hybrid DFT (HSE06) gives interstitial O next to a H interstitial in cubic Y2O3 (space group No. 206) (charge 0, spin 1/2, about C1 symmetry, nucleus: Y with 6 O at 2.25 to 2.30 Å, 4.18 Å from the atom with the most spin) (remark: this charge is never the stable one; the isotropic part lacks core polarization) a ⁸⁹Y HFC principal value (smallest in magnitude) of -2.42 MHz, an intermediate-magnitude principal value of the ⁸⁹Y hyperfine tensor of -2.45 MHz and a largest-magnitude principal component of A(⁸⁹Y) of -7.57 MHz.